* MgZn3S2Te2 in Pm: r²SCAN me* 0.17 m_e
* SrAg2S2 in I41/amd, no. 141: r²SCAN me* 0.28 m_e
* B5P2AsBiSb in P1, no. 1: HLE17 (remark: doubtful) me* 0.33 m_e
* Mg7Se6Te in R3m, no. 160: HSE06 me* 0.21 m_e
* Rb2ZrClI3Br2 in Cm: r²SCAN (remark: doubtful) me* 1.53 m_e
* ordered Mg0.5Hg0.5O in R-3m, no. 166: r²SCAN (remark: doubtful) me* 0.48 m_e
* CaPbSO6 in P312, no. 149: LDA me* 0.43 m_e
* CsRb2Au3 in P4/mmm, no. 123: r²SCAN (remark: doubtful) me* 0.26 m_e
* In3GaAl2P6 in Pmm2, no. 25: PBEsol me* 0.14 m_e
* ordered Mg0.2Zn0.8O in I4/m, no. 87: PBEsol me* 0.22 m_e
* Co4S3OCl4 in P3m1, no. 156: r2SCAN+rVV10 me* 1.79 m_e
* GaAlBN3 in Imm2, no. 44: MN15-L me* 0.39 m_e
* MgCdSi2P4 in I-4: r²SCAN me* 0.40 m_e
* FrAuSe in Cmcm, no. 63: PBEsol me* 0.22 m_e
* PbZn3S4 in P-43m, no. 215: r2SCAN+rVV10+SOC me* 0.36 m_e
* Sc2InY3N6 in P-3m1, no. 164: PBEsol me* 0.32 m_e